Relaxed structures from a DFT study of these cases:
- W on Ga's site with added H near the interface of amorphous SiO2 on amorphous InGaZnO4
- W on Ga's site near the interface of amorphous SiO2 on amorphous InGaZnO4

They can include metastable forms and reference structures, such as a clean host or a free molecule. Learned potentials proposed many of the starting structures, and made any amorphous part.

A periodic cell (Ga19HIn20O150Si35WZn20, charge +1, net moment 1 μB), relaxed in r2SCAN:
246
Lattice="11 0 0 0 11 0 0 0 26.3236" pbc="T T T"
O 6.876 4.555 0.014
Si 9.323 10.087 0.121
O 4.735 10.288 0.086
O 7.629 9.981 0.165
O 6.714 1.9 0.393
O 9.77 0.555 0.478
O 1.548 7.472 0.507
Zn 8.838 2.152 0.604
O 4.632 3.762 0.57
Zn 0.458 5.783 0.58
Ga 6.281 0.163 0.717
O 2.14 2.493 0.72
O 2.074 10.407 0.801
In 5.407 5.812 0.939
O 9.556 6.023 1.009
O 6.634 7.494 1.178
O 9.996 9.034 1.187
Zn 3.017 3.876 1.947
In 8.633 7.565 1.918
Ga 0.921 8.73 1.879
In 1.889 0.998 2.183
O 9.073 3.242 2.176
O 1.089 4.74 2.188
O 6.075 10.793 2.484
O 4.319 5.412 2.69
Zn 4.634 9.374 2.653
O 2.726 8.452 2.811
Ga 10.713 3.626 2.86
O 10.985 7.486 3.092
O 0.739 10.254 3.134
O 6.036 2.865 3.165
O 3.522 10.929 3.296
O 0.491 2.045 3.359
O 3.174 2.542 3.411
Zn 7.887 2.491 3.459
Zn 3.682 6.998 3.736
O 8.177 8.539 3.704
Ga 5.583 4.528 3.786
Zn 7.425 10.29 3.843
O 7.05 5.646 3.918
Zn 0.843 5.917 3.872
In 5.046 1.217 3.963
Ga 2.266 9.833 4.117
O 8.57 0.832 4.22
O 5.156 8.23 4.235
O 10.391 4.549 4.503
In 10.649 0.615 4.646
In 9.987 8.171 4.799
Zn 6.847 7.407 4.87
O 2.436 6.152 4.953
Ga 2.554 2.23 5.122
O 6.188 10.917 5.271
O 1.761 0.579 5.375
In 8.435 4.952 5.374
O 4.802 4.605 5.456
O 7.314 3.169 5.605
O 2.66 9.02 5.687
O 10.57 9.853 5.772
O 4.264 1.906 5.875
O 8.614 6.971 5.917
Zn 5.063 9.321 5.908
O 0.214 7.016 6.142
In 7.901 1.214 6.331
O 10.09 1.869 6.305
O 1.885 3.559 6.277
Zn 10.882 3.654 6.304
Ga 3.188 4.978 6.286
Ga 1.94 7.516 6.484
Ga 5.681 3.524 6.725
O 6.188 7.932 6.959
In 1.995 10.498 7.2
O 9.455 4.757 7.319
O 3.1 6.409 7.442
Ga 10.001 6.632 7.518
O 4.281 10.165 7.504
O 8.127 10.509 7.527
Ga 4.532 0.994 7.559
O 6.154 1.841 7.628
Zn 10.002 9.857 7.619
O 6.591 4.905 7.713
O 4.015 3.892 7.89
Ga 7.52 8.797 7.877
O 2.798 1.233 8.223
O 1.647 8.616 8.174
Zn 10.375 1.662 8.303
Ga 2.406 3.012 8.418
Zn 5.63 6.589 8.356
O 9.225 8.137 8.355
O 0.331 10.997 8.422
O 8.504 2.177 8.521
Ga 7.991 4.005 8.586
O 0.578 3.224 8.751
O 0.353 6.144 8.803
Ga 6.885 1.402 9.448
In 2.29 6.909 9.371
In 4.765 9.612 9.545
O 4.345 7.624 9.607
O 6.835 9.034 9.609
O 5.113 0.671 9.72
Ga 10.783 4.637 9.656
Zn 4.856 4.055 9.784
Zn 0.922 9.6 9.835
O 6.646 3.261 9.935
O 8.944 4.858 9.969
O 3.16 3.01 10.229
O 6.279 6.106 10.455
O 3.46 5.515 10.585
O 2.871 10.078 10.672
In 8.459 9.439 10.81
O 10.357 10.259 10.801
In 3.213 1.09 10.895
O 7.744 0.639 11.002
O 1.333 7.966 11.037
Ga 7.929 5.858 11.205
O 0.566 4.925 11.325
Ga 4.745 6.657 11.32
O 9.823 2.521 11.378
Zn 2.391 4.191 11.54
Ga 10.607 0.872 11.683
In 7.791 2.782 11.735
O 8.997 7.295 11.662
O 1.317 1.529 11.91
O 5.758 2.502 12.343
In 0.175 6.826 12.322
O 4.623 8.419 12.297
In 2.493 8.983 12.521
Zn 10.656 3.779 12.622
O 7.62 4.703 12.617
O 7.65 9.379 12.845
O 3.653 1.046 13.022
O 4.59 5.693 13.101
Zn 7.995 0.322 13.174
O 9.987 0.064 13.308
O 2.219 6.867 13.412
Si 5.13 1.541 13.504
O 2.465 4.133 13.484
O 5.973 0.102 13.579
O 10.255 5.473 13.642
Zn 8.659 7.821 13.593
O 10.521 8.399 13.644
W 5.812 9.16 13.572
O 1.416 10.226 13.829
In 1.872 1.848 13.948
O 8.223 2.114 13.912
In 5.997 4.188 13.907
Si 3.119 5.584 13.896
Si 10.844 9.916 14.115
O 10.877 2.646 14.161
O 6.663 7.754 14.547
O 5.158 2.48 14.785
Si 9.442 2.511 14.927
H 3.584 8.062 14.908
O 3.943 8.968 14.852
Si 9.794 5.397 15.186
O 8.695 6.625 15.405
O 9.073 3.994 15.502
O 3.451 5.709 15.498
O 6.379 5.271 15.563
O 10.292 10.016 15.645
Si 7.065 6.664 15.734
O 2.192 1.905 15.908
O 0.059 5.626 16.138
O 9.631 1.515 16.177
O 5.32 10.612 16.279
Si 4.025 9.68 16.409
O 7.848 10.688 16.549
Si 9.447 10.979 16.634
O 2.683 10.452 16.761
O 4.402 3.716 17.016
Si 3.618 5.106 17.017
Si 2.442 1.031 17.204
O 6.723 7.335 17.153
Si 6.483 0.16 17.289
O 6.297 1.756 17.433
O 4.316 8.47 17.386
O 2.121 4.942 17.626
Si 0.59 5.466 17.649
Si 4.958 2.536 17.952
O 4.51 6.054 17.998
Si 5.36 7.415 18.043
O 3.769 1.441 18.055
O 9.956 10.75 18.14
O 1.201 1.109 18.221
O 0.546 6.956 18.288
O 10.615 4.477 18.482
O 6.368 10.461 18.739
Si 10.88 0.73 19.046
O 9.978 2.044 19.333
O 5.351 3.141 19.403
O 5.852 7.981 19.477
O 2.57 8.01 19.656
Si 10.328 3.549 19.783
Si 1.098 7.334 19.751
Si 5.863 9.551 19.974
O 4.317 9.863 20.345
O 0.298 0.011 20.416
O 3.112 4.048 20.412
O 0.121 8.383 20.495
O 1.224 5.971 20.596
O 0.66 3.441 20.685
Si 4.69 3.867 20.672
O 9.126 4.155 20.704
O 5.274 5.366 20.892
Si 3.29 8.757 20.911
Si 1.748 4.537 21.104
Si 0.577 9.714 21.32
O 6.724 9.813 21.296
O 2.14 9.545 21.722
O 4.009 7.613 21.813
O 4.932 2.998 22.01
Si 5.013 6.383 22.124
Si 8.811 3.987 22.286
O 7.512 3.064 22.51
O 6.463 6.971 22.474
O 1.93 4.679 22.693
O 10.783 9.855 22.693
Si 6.733 10.39 22.832
O 6.053 0.854 22.901
O 8.878 8.065 22.872
Si 6.088 2.454 22.998
O 10.141 3.421 23.005
O 8.538 5.426 23.039
O 8.307 10.63 23.166
Si 7.849 6.895 23.259
O 4.386 5.513 23.363
Si 9.42 9.499 23.438
Si 2.921 5.025 23.909
O 6.048 9.383 23.868
O 5.765 2.927 24.515
Si 10.556 3.42 24.578
O 2.361 6.321 24.72
O 0.72 2.324 24.81
O 2.959 3.662 24.794
O 7.586 6.931 24.869
O 9.733 9.444 25.011
O 2.977 0.896 25.125
O 2.835 9.065 25.066
O 10.9 4.906 25.18
O 9.116 3.154 25.322
Si 2.226 2.339 25.427
In 8.708 5.255 25.655
Si 2.751 7.555 25.7
In 6.178 8.455 25.659
Si 3.139 10.451 25.896
Si 5.938 3.224 26.095
O 4.305 7.268 26.182

A periodic cell (Ga19HIn20O150Si35WZn20, charge +2), relaxed in r2SCAN:
246
Lattice="11 0 0 0 11 0 0 0 26.3236" pbc="T T T"
Si 9.342 10.101 0.121
O 4.721 10.274 0.131
O 7.647 9.989 0.181
O 6.73 1.908 0.419
O 9.794 0.559 0.517
Zn 0.484 5.788 0.547
O 1.561 7.476 0.512
Zn 8.846 2.145 0.605
O 4.646 3.767 0.595
Ga 6.281 0.168 0.702
O 2.146 2.502 0.727
O 2.054 10.404 0.81
In 5.415 5.812 0.927
O 9.586 6.015 1.014
O 6.661 7.476 1.166
O 10.017 9.037 1.175
Zn 3.014 3.89 1.945
In 8.656 7.565 1.895
Ga 0.912 8.755 1.856
O 9.079 3.284 2.148
In 1.87 1.016 2.172
O 1.102 4.768 2.182
O 6.037 10.836 2.47
Zn 4.584 9.429 2.589
O 4.294 5.452 2.677
Ga 10.714 3.664 2.834
O 2.692 8.486 2.803
O 10.967 7.528 3.099
O 5.995 2.901 3.151
O 0.701 10.276 3.15
O 3.486 10.962 3.311
O 0.498 2.089 3.356
O 3.155 2.568 3.422
Zn 7.853 2.57 3.403
O 8.163 8.579 3.646
Zn 3.654 7.035 3.711
Ga 5.555 4.567 3.765
Zn 0.833 5.961 3.843
Zn 7.433 10.338 3.759
O 7.013 5.696 3.872
In 5.014 1.257 3.965
O 8.556 0.901 4.135
Ga 2.239 9.853 4.114
O 5.11 8.294 4.188
O 10.38 4.604 4.466
In 10.627 0.64 4.595
Zn 6.823 7.477 4.782
In 9.963 8.235 4.786
O 2.413 6.189 4.955
Ga 2.489 2.228 5.114
O 6.223 10.96 5.216
In 8.422 5.017 5.315
O 1.693 0.579 5.407
O 4.778 4.629 5.44
O 7.33 3.238 5.527
O 2.549 9.048 5.691
Zn 5.061 9.425 5.834
O 10.214 9.973 5.789
O 4.179 1.899 5.877
O 8.587 7.015 5.859
O 0.194 7.092 6.138
In 7.939 1.259 6.218
O 10.123 1.911 6.24
Ga 3.148 4.977 6.244
O 1.85 3.591 6.262
Zn 10.851 3.717 6.255
Ga 1.928 7.531 6.501
Ga 5.681 3.545 6.681
O 6.155 8.009 6.842
In 1.973 10.526 7.246
O 9.437 4.82 7.272
O 6.156 1.852 7.432
O 3.159 6.427 7.427
O 4.206 10.196 7.426
Ga 9.963 6.687 7.483
Ga 4.496 1.033 7.593
O 6.538 4.952 7.664
Zn 9.874 9.974 7.689
O 7.901 10.669 7.714
O 4.017 3.929 7.897
Zn 5.282 6.577 7.934
Ga 7.446 8.812 7.879
Zn 10.441 1.74 8.249
O 1.637 8.628 8.191
O 2.741 1.3 8.286
O 8.566 2.23 8.347
O 9.171 8.206 8.261
O 0.285 0.008 8.467
Ga 2.414 3.106 8.46
Ga 7.956 4.017 8.512
O 0.586 3.304 8.78
O 0.316 6.207 8.795
Ga 7.015 1.151 9.064
In 2.226 6.996 9.43
O 5.116 0.668 9.502
O 4.402 7.552 9.499
In 4.734 9.595 9.474
O 6.765 8.92 9.587
O 6.669 3.059 9.736
Ga 10.736 4.712 9.664
Zn 4.975 3.981 9.816
O 8.881 4.864 9.913
Zn 0.854 9.602 9.921
O 3.181 3.132 10.276
O 2.905 10.086 10.558
O 7.686 0.487 10.672
O 6.107 5.519 10.701
In 3.093 1.117 10.769
O 3.203 5.745 10.797
In 8.252 9.437 10.934
O 10.226 10.144 10.867
O 1.302 8.042 11.13
Ga 4.766 6.631 11.192
Ga 7.852 5.659 11.297
O 9.773 2.361 11.4
In 7.744 2.471 11.414
O 0.378 4.927 11.393
Zn 2.255 4.262 11.578
Ga 10.56 0.743 11.731
O 8.705 7.245 11.736
O 1.256 1.407 11.872
O 5.656 8.094 11.998
In 0.157 6.87 12.429
O 6.02 2.357 12.518
Zn 10.162 3.872 12.604
O 8.008 4.294 12.591
In 2.678 8.955 12.617
O 3.567 1.532 12.848
O 7.471 9.608 13.004
O 4.414 5.957 13.253
O 10.014 0.067 13.442
O 5.359 10.88 13.416
Si 5.031 1.527 13.485
O 2.397 4.192 13.519
O 2.006 6.871 13.546
W 5.452 9.067 13.521
Zn 8.471 7.914 13.59
O 10.174 5.546 13.738
O 10.335 8.404 13.686
O 1.413 10.105 13.825
Zn 8.088 0.142 13.861
In 1.797 2.043 13.88
H 5.171 5.768 13.868
Si 2.94 5.646 14.037
O 10.816 2.763 14.14
Si 10.875 9.858 14.177
In 6.805 3.52 14.304
O 8.238 1.94 14.364
O 6.62 7.805 14.521
O 5.299 2.177 14.906
O 4.253 8.851 14.948
O 6.232 5.303 15.048
Si 9.59 2.492 15.136
Si 9.735 5.436 15.269
O 8.567 6.565 15.515
O 8.999 3.982 15.563
O 3.329 5.669 15.61
Si 6.928 6.618 15.62
O 10.382 9.989 15.733
O 2.175 1.922 15.84
O 0.001 5.595 16.218
O 5.495 10.566 16.333
O 9.952 1.524 16.355
Si 4.168 9.643 16.394
O 2.824 10.475 16.586
O 7.997 10.822 16.556
Si 9.615 10.974 16.752
O 4.501 3.764 17.038
Si 2.5 1.008 17.097
Si 3.54 5.055 17.102
O 6.503 7.064 17.085
Si 6.598 0.177 17.346
O 6.373 1.775 17.496
O 4.324 8.54 17.523
O 2.051 4.766 17.687
Si 0.569 5.423 17.719
O 3.808 1.448 17.967
Si 4.995 2.535 17.966
O 4.312 6.064 18.123
Si 5.261 7.362 18.094
O 1.285 1.001 18.159
O 0.622 6.926 18.32
O 10.042 10.68 18.262
O 10.546 4.487 18.546
O 6.522 10.44 18.779
Si 0.013 0.701 19.088
O 10.089 2.006 19.343
O 5.341 3.107 19.438
O 5.932 7.931 19.459
O 2.629 7.999 19.695
Si 10.339 3.518 19.83
Si 1.152 7.343 19.782
Si 5.949 9.501 19.973
O 4.403 9.83 20.34
O 3.13 4.079 20.439
O 0.475 0.052 20.474
O 0.19 8.426 20.497
O 0.678 3.461 20.72
Si 4.698 3.852 20.707
O 9.102 4.069 20.732
O 1.236 5.994 20.654
O 5.331 5.33 20.932
Si 3.367 8.745 20.937
Si 1.766 4.555 21.139
O 6.785 9.742 21.316
Si 0.675 9.724 21.358
O 4.082 7.595 21.832
O 2.23 9.521 21.777
O 4.916 2.971 22.041
Si 5.07 6.359 22.154
Si 8.812 3.954 22.32
O 6.517 6.951 22.506
O 7.496 3.07 22.577
O 1.953 4.672 22.727
O 10.841 9.864 22.709
Si 6.774 10.367 22.83
O 6.078 0.825 22.874
O 8.938 8.06 22.88
Si 6.077 2.421 23.019
O 10.149 3.379 23.018
O 8.591 5.413 23.055
O 8.347 10.625 23.16
Si 7.914 6.887 23.271
O 4.423 5.502 23.396
Si 9.468 9.504 23.434
Si 2.954 5.019 23.93
O 6.082 9.388 23.891
O 5.731 2.856 24.543
Si 10.574 3.401 24.584
O 2.386 6.311 24.744
O 0.739 2.308 24.818
O 2.983 3.658 24.818
O 7.654 6.936 24.882
O 9.761 9.47 25.014
O 2.993 0.892 25.148
O 2.836 9.066 25.075
O 10.92 4.89 25.179
O 9.135 3.144 25.333
Si 2.243 2.337 25.433
In 8.729 5.238 25.664
Si 2.768 7.557 25.709
In 6.221 8.437 25.656
Si 3.134 10.444 25.91
Si 5.939 3.216 26.102
O 4.323 7.284 26.196
O 6.873 4.555 26.303

A periodic cell (Ga19HIn20O150Si35WZn20, charge +2), relaxed in r2SCAN:
246
Lattice="11 0 0 0 11 0 0 0 26.3236" pbc="T T T"
O 6.869 4.569 0.016
Si 9.317 10.126 0.112
O 7.623 9.991 0.186
O 4.709 10.308 0.169
O 6.711 1.921 0.439
O 9.75 0.586 0.513
Zn 0.46 5.817 0.548
O 1.551 7.504 0.533
Zn 8.838 2.191 0.622
O 4.633 3.781 0.597
Ga 6.283 0.181 0.741
O 2.141 2.528 0.744
O 2.046 10.426 0.849
In 5.398 5.83 0.924
O 9.56 6.062 1
O 6.613 7.52 1.182
O 10.009 9.069 1.17
In 8.621 7.608 1.875
Ga 0.925 8.79 1.864
Zn 3.035 3.897 1.964
In 1.921 1.044 2.213
O 9.092 3.317 2.174
O 1.115 4.789 2.176
O 6.097 10.819 2.52
Zn 4.657 9.406 2.644
O 4.343 5.45 2.71
Ga 10.739 3.677 2.845
O 2.767 8.487 2.816
O 0.016 7.557 3.111
O 6.035 2.89 3.196
O 0.743 10.27 3.201
O 0.498 2.086 3.344
O 3.547 10.966 3.338
O 3.185 2.571 3.45
Zn 7.9 2.582 3.454
Zn 3.709 7.032 3.746
O 8.179 8.557 3.672
Ga 5.604 4.563 3.796
Zn 0.89 5.983 3.821
Zn 7.506 10.34 3.824
O 7.069 5.68 3.942
In 5.094 1.227 4.015
Ga 2.304 9.841 4.118
O 8.586 0.923 4.19
O 5.171 8.272 4.273
O 10.439 4.628 4.485
In 10.665 0.662 4.631
In 9.991 8.254 4.786
Zn 6.877 7.449 4.854
O 2.447 6.197 4.973
Ga 2.59 2.228 5.163
O 6.3 10.927 5.309
O 1.736 0.602 5.43
In 8.485 5 5.378
O 4.831 4.612 5.475
O 7.388 3.221 5.583
O 2.633 9.069 5.715
O 10.065 10.02 5.791
O 4.273 1.858 5.922
O 8.648 7.012 5.924
Zn 5.134 9.368 5.926
Zn 10.954 3.738 6.246
O 0.223 7.205 6.179
In 7.99 1.241 6.308
O 10.165 1.954 6.263
O 1.947 3.585 6.302
Ga 3.219 5.008 6.287
Ga 1.976 7.549 6.505
Ga 5.754 3.556 6.727
O 6.234 7.982 6.999
O 9.55 4.812 7.31
In 2.112 10.558 7.251
O 3.091 6.417 7.465
Ga 9.995 6.726 7.506
O 4.322 10.179 7.515
O 6.252 1.898 7.558
Ga 4.65 1.006 7.656
O 6.677 4.919 7.719
Zn 9.984 9.986 7.713
O 4.119 3.945 7.934
O 7.955 10.71 7.912
Ga 7.492 8.874 7.974
Zn 10.556 1.774 8.24
O 1.732 8.691 8.234
O 2.898 1.279 8.342
Zn 5.638 6.565 8.34
O 0.405 0.057 8.397
O 8.67 2.183 8.448
O 9.225 8.259 8.356
Ga 2.538 3.083 8.488
Ga 8.062 3.958 8.567
O 0.713 3.318 8.804
O 0.324 6.282 8.828
Ga 7.149 1.17 9.292
In 2.29 6.984 9.402
O 5.277 0.615 9.613
Ga 10.802 4.73 9.617
O 4.411 7.576 9.598
In 4.81 9.571 9.584
O 6.848 8.873 9.731
Zn 5.081 3.971 9.82
O 6.806 3.08 9.87
O 8.955 4.887 9.924
Zn 1.036 9.633 9.902
O 3.349 3.06 10.294
O 6.124 5.785 10.457
O 3.229 5.637 10.682
O 10.399 10.248 10.72
In 8.555 9.33 10.805
O 3.014 10.075 10.756
In 3.272 1.103 10.867
O 7.831 0.475 11.009
O 1.431 8.061 11.141
Ga 7.851 5.763 11.164
O 9.812 2.481 11.32
O 0.531 4.926 11.317
Ga 4.673 6.562 11.344
Zn 2.361 4.153 11.54
Ga 10.625 0.855 11.637
O 8.837 7.268 11.591
In 7.784 2.663 11.698
O 1.341 1.525 11.833
O 5.76 2.381 12.294
O 4.727 8.291 12.32
In 0.395 6.786 12.389
Zn 10.566 3.789 12.563
O 7.637 4.602 12.583
In 2.644 9.006 12.716
O 3.634 1 13.002
O 7.636 9.251 12.975
O 4.582 5.532 13.071
O 9.955 0.007 13.221
Zn 8.001 0.27 13.155
O 2.28 6.84 13.429
Si 5.122 1.444 13.472
O 2.396 4.108 13.476
Zn 8.762 7.596 13.524
O 5.964 10.976 13.475
O 10.229 5.513 13.607
O 10.534 8.37 13.557
W 5.896 9.044 13.64
O 1.367 10.249 13.82
In 1.859 1.857 13.918
O 8.192 2.06 13.892
In 6.01 4.071 13.889
Si 3.132 5.521 13.908
O 10.838 2.611 14.054
Si 10.808 9.887 14.075
O 6.454 7.364 14.252
O 4.096 9.341 14.516
O 5.183 2.364 14.759
Si 9.437 2.473 14.878
Si 9.77 5.381 15.157
O 8.614 6.596 15.296
H 6.187 9.272 15.268
O 9.079 3.964 15.439
O 3.454 5.621 15.482
O 6.427 5.067 15.586
Si 6.977 6.524 15.623
O 10.169 9.961 15.571
O 2.174 2.03 15.871
O 9.677 1.484 16.115
O 10.989 5.662 16.137
Si 4.023 9.806 16.14
O 5.255 10.815 16.347
O 2.662 10.541 16.545
O 7.808 10.766 16.571
Si 9.416 10.965 16.608
O 6.609 7.347 16.938
Si 3.562 5.119 17.026
O 4.257 8.51 17.047
Si 2.441 1.077 17.121
O 4.385 3.757 17.064
Si 6.457 0.278 17.321
O 6.313 1.876 17.472
O 2.059 4.952 17.614
Si 0.533 5.483 17.652
Si 5.25 7.516 17.849
O 4.416 6.15 17.948
O 3.742 1.47 18.021
Si 4.93 2.572 17.99
O 1.195 1.102 18.137
O 9.97 10.733 18.094
O 0.488 6.97 18.29
O 10.556 4.492 18.476
O 6.364 10.604 18.784
Si 10.893 0.73 18.99
O 9.987 2.04 19.29
O 5.768 8.102 19.265
O 5.294 3.136 19.461
O 2.525 8.034 19.627
Si 1.052 7.359 19.745
Si 10.297 3.544 19.772
Si 5.798 9.612 19.917
O 4.25 9.911 20.292
O 0.324 0.03 20.366
O 3.079 4.107 20.448
O 0.075 8.411 20.484
O 1.178 6.008 20.612
O 0.628 3.47 20.68
Si 4.652 3.899 20.711
O 9.085 4.118 20.704
O 5.269 5.389 20.902
Si 3.254 8.785 20.875
Si 1.7 4.574 21.12
Si 0.551 9.741 21.296
O 6.624 9.763 21.287
O 2.105 9.54 21.721
O 4.016 7.657 21.764
O 4.885 3.049 22.065
Si 4.992 6.42 22.116
Si 8.782 3.978 22.289
O 7.481 3.065 22.541
O 6.442 6.995 22.497
O 1.872 4.704 22.717
O 10.733 9.915 22.655
Si 6.662 10.386 22.804
O 5.998 0.86 22.861
O 8.873 8.071 22.882
Si 6.051 2.456 23.009
O 10.117 3.421 23.012
O 8.517 5.428 23.038
O 8.239 10.623 23.13
Si 7.84 6.902 23.257
O 4.336 5.567 23.357
Si 9.385 9.53 23.41
Si 2.885 5.056 23.911
O 5.98 9.421 23.887
O 5.746 2.895 24.546
Si 10.544 3.433 24.579
O 2.329 6.345 24.747
O 0.713 2.346 24.834
O 2.947 3.697 24.81
O 7.582 6.946 24.873
O 9.71 9.513 24.989
O 2.822 9.098 25.103
O 2.968 0.92 25.176
O 10.885 4.924 25.176
O 9.108 3.173 25.335
Si 2.22 2.372 25.446
In 8.703 5.272 25.649
In 6.173 8.467 25.647
Si 2.743 7.579 25.713
Si 3.124 10.475 25.94
Si 5.934 3.232 26.112
O 4.3 7.286 26.182

A periodic cell (Ga19HIn20O150Si35WZn20, charge +2), relaxed in r2SCAN:
246
Lattice="11 0 0 0 11 0 0 0 26.3236" pbc="T T T"
Si 9.331 10.096 0.122
O 4.758 10.292 0.066
O 7.638 9.984 0.194
O 6.74 1.908 0.447
O 9.79 0.555 0.502
O 1.552 7.49 0.521
Zn 8.861 2.151 0.603
O 4.653 3.759 0.602
Zn 0.469 5.795 0.564
Ga 6.284 0.168 0.726
O 2.16 2.521 0.735
O 2.107 10.431 0.828
In 5.403 5.81 0.923
O 9.565 6.03 1
O 6.636 7.484 1.159
O 10.011 9.034 1.177
In 8.626 7.572 1.883
Ga 0.906 8.737 1.885
Zn 3.016 3.89 1.97
In 1.893 1.022 2.187
O 9.077 3.285 2.152
O 1.091 4.766 2.196
O 6.029 10.806 2.491
O 4.298 5.439 2.691
Zn 4.598 9.399 2.669
Ga 10.712 3.651 2.849
O 2.707 8.47 2.831
O 10.971 7.511 3.113
O 5.99 2.879 3.176
O 0.706 10.258 3.158
O 0.483 2.064 3.349
O 3.147 2.55 3.443
Zn 7.849 2.554 3.394
O 3.495 10.948 3.352
Zn 3.657 7.012 3.748
O 8.149 8.555 3.653
Ga 5.552 4.548 3.788
Zn 7.443 10.322 3.782
O 7.011 5.67 3.904
Zn 0.83 5.943 3.868
In 5.023 1.237 4.005
O 8.542 0.9 4.141
Ga 2.237 9.844 4.135
O 5.117 8.261 4.262
O 10.379 4.58 4.489
In 10.612 0.631 4.605
Zn 6.838 7.45 4.827
In 9.95 8.213 4.79
O 2.406 6.168 4.983
Ga 2.493 2.198 5.141
In 8.419 4.977 5.343
O 6.242 10.936 5.256
O 1.668 0.558 5.428
O 4.766 4.586 5.458
O 7.309 3.213 5.577
O 2.551 9.041 5.714
O 10.11 9.973 5.777
O 4.173 1.844 5.91
O 8.593 6.98 5.873
Zn 5.091 9.398 5.91
In 7.92 1.229 6.247
O 0.19 7.111 6.159
O 10.09 1.887 6.266
O 1.841 3.564 6.263
Zn 10.85 3.685 6.281
Ga 3.145 4.947 6.277
Ga 1.934 7.518 6.516
Ga 5.67 3.534 6.73
O 6.188 8.007 6.928
O 9.442 4.799 7.3
In 1.993 10.504 7.269
O 3.176 6.422 7.434
O 6.147 1.839 7.492
Ga 9.961 6.672 7.496
O 4.226 10.154 7.501
Ga 4.51 0.989 7.64
O 6.528 4.951 7.698
Zn 9.872 9.943 7.686
O 7.876 10.662 7.811
O 3.994 3.922 7.908
Zn 5.296 6.57 7.982
Ga 7.436 8.803 8.014
O 1.656 8.61 8.218
O 2.756 1.256 8.316
Zn 10.424 1.707 8.273
O 9.177 8.189 8.3
O 8.554 2.224 8.411
Ga 2.431 3.058 8.495
O 0.28 10.978 8.462
Ga 7.936 4.012 8.557
O 0.597 3.262 8.782
O 0.339 6.179 8.79
Ga 7.026 1.134 9.116
In 2.27 6.942 9.419
O 4.416 7.544 9.526
O 5.131 0.636 9.572
Ga 10.74 4.678 9.637
In 4.74 9.573 9.607
O 6.646 3.118 9.79
O 6.797 8.881 9.756
Zn 4.951 4.067 9.926
O 8.896 4.873 9.925
Zn 0.902 9.587 9.93
O 3.211 3.064 10.297
O 7.7 0.491 10.745
O 3.311 5.623 10.727
O 2.882 10.06 10.682
In 3.139 1.08 10.828
O 6.162 5.705 10.816
O 10.312 10.164 10.92
In 8.352 9.465 11.007
O 1.356 7.989 11.105
Ga 7.918 5.683 11.331
Ga 4.723 6.706 11.289
O 9.769 2.365 11.392
O 0.411 4.878 11.362
In 7.729 2.482 11.462
Zn 2.264 4.197 11.562
Ga 10.597 0.783 11.771
O 8.888 7.216 11.757
O 1.292 1.487 11.894
O 4.615 8.392 12.207
In 0.197 6.81 12.338
O 5.907 2.525 12.463
Zn 10.22 3.837 12.603
O 8.055 4.313 12.62
In 2.567 8.911 12.723
O 3.651 1.183 12.941
O 4.463 5.806 13.231
O 7.827 9.425 13.173
O 5.941 0.008 13.303
Si 5.141 1.481 13.45
O 10.016 0.095 13.467
O 2.439 4.088 13.494
O 2.065 6.781 13.472
W 5.865 9.141 13.518
O 10.246 5.544 13.725
Zn 8.776 7.762 13.654
O 10.592 8.413 13.692
In 1.862 1.917 13.914
H 5.201 5.731 13.88
O 1.447 10.284 13.855
Si 2.975 5.547 13.997
Zn 8.097 0.12 14.076
O 10.871 2.761 14.152
Si 10.917 9.92 14.192
O 8.268 1.997 14.326
In 6.793 3.531 14.275
O 4.088 9.276 14.443
O 6.489 7.714 14.519
O 5.341 2.148 14.878
Si 9.618 2.521 15.119
O 6.258 5.26 15.129
Si 9.792 5.437 15.247
O 8.598 6.602 15.388
O 9.054 4.013 15.58
O 3.311 5.613 15.574
Si 6.961 6.583 15.63
O 10.377 9.998 15.741
O 2.167 1.931 15.891
Si 4.137 9.694 16.06
O 0.014 5.669 16.224
O 5.464 10.609 16.237
O 9.943 1.543 16.345
O 7.975 10.857 16.454
O 2.824 10.462 16.552
Si 9.598 0 16.739
O 4.371 8.382 16.949
O 4.46 3.749 17.05
Si 2.503 0.974 17.116
Si 3.517 5.049 17.082
O 6.617 7.033 17.108
Si 6.556 0.214 17.252
O 6.357 1.808 17.437
O 2.034 4.787 17.695
Si 0.565 5.467 17.728
Si 5.229 7.404 17.904
O 3.81 1.42 17.988
Si 4.98 2.53 17.968
O 4.303 6.099 18.046
O 1.282 0.913 18.174
O 0.632 6.972 18.311
O 9.966 10.715 18.264
O 10.518 4.549 18.546
O 6.517 10.501 18.695
Si 10.982 0.704 19.09
O 10.111 2.049 19.31
O 5.76 8.065 19.279
O 5.357 3.092 19.437
O 2.65 8.113 19.611
Si 10.324 3.559 19.818
Si 1.205 7.389 19.753
Si 5.902 9.587 19.885
O 4.379 9.961 20.299
O 3.127 3.993 20.443
O 0.386 0.056 20.495
O 0.216 8.421 20.505
O 1.383 6.036 20.603
O 0.657 3.53 20.71
Si 4.706 3.842 20.702
O 9.083 4.074 20.735
O 5.274 5.351 20.883
Si 3.38 8.83 20.881
Si 1.793 4.571 21.122
O 6.758 9.744 21.233
Si 0.668 9.731 21.365
O 4.113 7.669 21.75
O 2.237 9.573 21.744
O 4.957 2.997 22.051
Si 5.051 6.399 22.098
Si 8.818 3.948 22.329
O 6.524 6.938 22.434
O 7.527 3.033 22.597
O 1.948 4.698 22.713
O 10.862 9.822 22.736
O 6.081 0.807 22.843
Si 6.777 10.347 22.765
O 8.94 8.033 22.872
Si 6.098 2.401 23.024
O 10.168 3.397 23.019
O 8.57 5.399 23.073
O 8.356 10.6 23.074
Si 7.888 6.881 23.256
O 4.397 5.568 23.355
Si 9.461 9.482 23.42
O 6.116 9.349 23.828
Si 2.944 5.059 23.917
O 5.747 2.821 24.554
Si 10.586 3.421 24.589
O 2.368 6.346 24.732
O 0.757 2.337 24.826
O 2.992 3.7 24.814
O 7.602 6.936 24.862
O 9.715 9.464 25.006
O 3.007 0.924 25.147
O 2.831 9.09 25.08
O 10.92 4.913 25.181
O 9.146 3.155 25.334
Si 2.262 2.371 25.439
In 8.718 5.252 25.644
In 6.193 8.459 25.64
Si 2.755 7.579 25.712
Si 3.156 10.473 25.904
Si 5.948 3.208 26.11
O 4.308 7.29 26.193
O 6.871 4.556 26.296
